Simulation summary

Q: What does r2SCAN+U give for CoO [C2221, no. 20]?
A: The transport spin polarization for the optimal current direction is 0.0 %, the maximum altermagnetic splitting ΔE_max is 0.00 eV and the average altermagnetic spin splitting is 0.000 eV.

Q: What does r2SCAN give for BaCu2O3 [P41212, no. 92]?
A: The transport spin polarization for the optimal current direction is 0.0 %, the maximum altermagnetic splitting ΔE_max is 0.00 eV, the average altermagnetic spin splitting is 0.000 eV and the altermagnetic (AM) stabilisation energy ΔE = min(E_non-AM) − min(EAM) is -5.3 meV per magnetic atom.

Q: What does r2SCAN give for tetragonal BaCoS2 [P4/nmm]?
A: The transport spin polarization for the optimal current direction is 0.0 %, the maximum altermagnetic splitting ΔE_max is 0.00 eV and the average altermagnetic spin splitting is 0.000 eV.

Q: What does r2SCAN+U give for Ca2Fe7O11 [C2/m, no. 12]?
A: The transport spin polarization for the optimal current direction is 0.0 %, the maximum altermagnetic splitting ΔE_max is 0.00 eV and the average altermagnetic spin splitting is 0.000 eV.

Task: estimate the r2SCAN result for LiMn2AsN [P4/mmm, no. 123].
Answer: transport spin polarization for the optimal current direction 9 %, maximum altermagnetic splitting ΔE_max 2.29 eV, average altermagnetic spin splitting 0.601 eV and altermagnetic (AM) stabilisation energy ΔE = min(E_non-AM) − min(EAM) 80.8 meV per magnetic atom

Q: What does r2SCAN+U give for Tl3FeCl5 [I4/mcm]?
A: The transport spin polarization for the optimal current direction is 0.0 %, the maximum altermagnetic splitting ΔE_max is 0.00 eV and the average altermagnetic spin splitting is 0.000 eV.

Q: What does r2SCAN give for CuCdO2 [C2, no. 5]?
A: The transport spin polarization for the optimal current direction is 0.0 %, the maximum altermagnetic splitting ΔE_max is 0.00 eV, the average altermagnetic spin splitting is 0.000 eV and the altermagnetic (AM) stabilisation energy ΔE = min(E_non-AM) − min(EAM) is -4.3 meV per magnetic atom.

Q: What does r2SCAN+rVV10 give for CsMnSb [P4/nmm, no. 129]?
A: The transport spin polarization for the optimal current direction is 0.0 %, the maximum altermagnetic splitting ΔE_max is 0.00 eV and the average altermagnetic spin splitting is 0.000 eV.

Q: What does r2SCAN give for MgMn2Ge [Cmcm, no. 63]?
A: The transport spin polarization for the optimal current direction is 19 %, the maximum altermagnetic splitting ΔE_max is 1.27 eV, the average altermagnetic spin splitting is 0.358 eV and the altermagnetic (AM) stabilisation energy ΔE = min(E_non-AM) − min(EAM) is 85.1 meV per magnetic atom.

Task: estimate the r2SCAN+rVV10 result for VPO4 [Pmn21, no. 31].
Answer: transport spin polarization for the optimal current direction 0.0 %, maximum altermagnetic splitting ΔE_max 0.00 eV, average altermagnetic spin splitting 0.000 eV and altermagnetic (AM) stabilisation energy ΔE = min(E_non-AM) − min(EAM) -52.7 meV per magnetic atom

Q: What does r2SCAN+U give for FeVF6 [Imma, no. 74]?
A: The transport spin polarization for the optimal current direction is 0.0 %, the maximum altermagnetic splitting ΔE_max is 0.00 eV, the average altermagnetic spin splitting is 0.000 eV and the altermagnetic (AM) stabilisation energy ΔE = min(E_non-AM) − min(EAM) is -1.7 meV per magnetic atom.

Task: estimate the r2SCAN+U result for FeO [P21/c, no. 14].
Answer: transport spin polarization for the optimal current direction 0.0 %, maximum altermagnetic splitting ΔE_max 0.00 eV, average altermagnetic spin splitting 0.000 eV and altermagnetic (AM) stabilisation energy ΔE = min(E_non-AM) − min(EAM) -24.0 meV per magnetic atom

Task: estimate the r2SCAN+U result for MnVO3F [Cc, no. 9].
Answer: transport spin polarization for the optimal current direction 0.0 %, maximum altermagnetic splitting ΔE_max 0.00 eV, average altermagnetic spin splitting 0.000 eV and altermagnetic (AM) stabilisation energy ΔE = min(E_non-AM) − min(EAM) -23.3 meV per magnetic atom

Task: estimate the r2SCAN+U+rVV10 result for WCl5 [C2/c, no. 15].
Answer: transport spin polarization for the optimal current direction 0.0 %, maximum altermagnetic splitting ΔE_max 0.00 eV, average altermagnetic spin splitting 0.000 eV and altermagnetic (AM) stabilisation energy ΔE = min(E_non-AM) − min(EAM) -4.5 meV per magnetic atom

Q: What does r2SCAN give for Tl2CuBrF3 [Aea2, no. 41]?
A: The transport spin polarization for the optimal current direction is 0.0 %, the maximum altermagnetic splitting ΔE_max is 0.00 eV, the average altermagnetic spin splitting is 0.000 eV and the altermagnetic (AM) stabilisation energy ΔE = min(E_non-AM) − min(EAM) is -7.3 meV per magnetic atom.

Task: estimate the r2SCAN+U result for FeMoF6 [Imma, no. 74].
Answer: transport spin polarization for the optimal current direction 0.0 %, maximum altermagnetic splitting ΔE_max 0.00 eV, average altermagnetic spin splitting 0.000 eV and altermagnetic (AM) stabilisation energy ΔE = min(E_non-AM) − min(EAM) -3.1 meV per magnetic atom

Task: estimate the r2SCAN result for KMn2HS2 [P4/mmm, no. 123].
Answer: transport spin polarization for the optimal current direction 0.0 %, maximum altermagnetic splitting ΔE_max 0.00 eV, average altermagnetic spin splitting 0.000 eV and altermagnetic (AM) stabilisation energy ΔE = min(E_non-AM) − min(EAM) -0.4 meV per magnetic atom

Task: estimate the r2SCAN result for CsCrP2S7 [C2, no. 5].
Answer: transport spin polarization for the optimal current direction 0.0 %, maximum altermagnetic splitting ΔE_max 0.00 eV and average altermagnetic spin splitting 0.000 eV

Q: What does r2SCAN+U give for Sr4Fe4O11 [Cmmm, no. 65]?
A: The transport spin polarization for the optimal current direction is 0.0 %, the maximum altermagnetic splitting ΔE_max is 0.00 eV, the average altermagnetic spin splitting is 0.000 eV and the altermagnetic (AM) stabilisation energy ΔE = min(E_non-AM) − min(EAM) is -19.3 meV per magnetic atom.

Q: What does r2SCAN give for Sc4OsCl4 [C2/c, no. 15]?
A: The transport spin polarization for the optimal current direction is 0.0 %, the maximum altermagnetic splitting ΔE_max is 0.00 eV and the average altermagnetic spin splitting is 0.000 eV.

Task: estimate the r2SCAN result for K2Cu2TeO6 [C2/m, no. 12].
Answer: transport spin polarization for the optimal current direction 0.0 %, maximum altermagnetic splitting ΔE_max 0.00 eV and average altermagnetic spin splitting 0.000 eV

Q: What does r2SCAN give for Ni2Se3 [Cmc21, no. 36]?
A: The transport spin polarization for the optimal current direction is 5 %, the maximum altermagnetic splitting ΔE_max is 0.19 eV, the average altermagnetic spin splitting is 0.025 eV and the altermagnetic (AM) stabilisation energy ΔE = min(E_non-AM) − min(EAM) is 0.2 meV per magnetic atom.

Task: estimate the r2SCAN+rVV10 result for TlReOCl4 [C2/m].
Answer: transport spin polarization for the optimal current direction 0.0 %, maximum altermagnetic splitting ΔE_max 0.00 eV and average altermagnetic spin splitting 0.000 eV

Q: What does r2SCAN give for MnMoN2 [Pbcm, no. 57]?
A: The transport spin polarization for the optimal current direction is 0.0 %, the maximum altermagnetic splitting ΔE_max is 0.00 eV, the average altermagnetic spin splitting is 0.000 eV and the altermagnetic (AM) stabilisation energy ΔE = min(E_non-AM) − min(EAM) is -216.0 meV per magnetic atom.

Q: What does r2SCAN give for Li3CuMn2Te4 [P-42m, no. 111]?
A: The transport spin polarization for the optimal current direction is 0.0 %, the maximum altermagnetic splitting ΔE_max is 0.00 eV, the average altermagnetic spin splitting is 0.000 eV and the altermagnetic (AM) stabilisation energy ΔE = min(E_non-AM) − min(EAM) is -1.6 meV per magnetic atom.

Task: estimate the r2SCAN+U result for VSbO3 [Pnma, no. 62].
Answer: transport spin polarization for the optimal current direction 0.0 %, maximum altermagnetic splitting ΔE_max 0.00 eV, average altermagnetic spin splitting 0.000 eV and altermagnetic (AM) stabilisation energy ΔE = min(E_non-AM) − min(EAM) -10.8 meV per magnetic atom

Task: estimate the r2SCAN+rVV10 result for NbI3 [P63/mcm, no. 193].
Answer: transport spin polarization for the optimal current direction 0.0 %, maximum altermagnetic splitting ΔE_max 0.00 eV, average altermagnetic spin splitting 0.000 eV and altermagnetic (AM) stabilisation energy ΔE = min(E_non-AM) − min(EAM) -32.4 meV per magnetic atom

Q: What does r2SCAN give for Co3InN [Pm-3m]?
A: The transport spin polarization for the optimal current direction is 0.0 %, the maximum altermagnetic splitting ΔE_max is 0.00 eV and the average altermagnetic spin splitting is 0.000 eV.

Q: What does r2SCAN give for Sc2CoCuSn2 [P3m1, no. 156]?
A: The transport spin polarization for the optimal current direction is 0.0 %, the maximum altermagnetic splitting ΔE_max is 0.00 eV and the average altermagnetic spin splitting is 0.000 eV.

Q: What does r2SCAN+U give for Fe2OCl2 [I4/mmm, no. 139]?
A: The transport spin polarization for the optimal current direction is 0.0 %, the maximum altermagnetic splitting ΔE_max is 0.00 eV, the average altermagnetic spin splitting is 0.000 eV and the altermagnetic (AM) stabilisation energy ΔE = min(E_non-AM) − min(EAM) is -0.4 meV per magnetic atom.

Task: estimate the r2SCAN+U result for NiMnO(PO4) [C2/c].
Answer: transport spin polarization for the optimal current direction 0.0 %, maximum altermagnetic splitting ΔE_max 0.00 eV, average altermagnetic spin splitting 0.000 eV and altermagnetic (AM) stabilisation energy ΔE = min(E_non-AM) − min(EAM) -15.0 meV per magnetic atom

Task: estimate the r2SCAN result for SrOsO3 [Pnma].
Answer: transport spin polarization for the optimal current direction 0.0 %, maximum altermagnetic splitting ΔE_max 0.00 eV, average altermagnetic spin splitting 0.000 eV and altermagnetic (AM) stabilisation energy ΔE = min(E_non-AM) − min(EAM) -42.9 meV per magnetic atom